DFT results

wurtzite aluminum nitride; HSE06@PBE; theoretical smallest direct gap: 5.388 eV; vs measured: band gap 6.2 eV (adamantine, 300 K)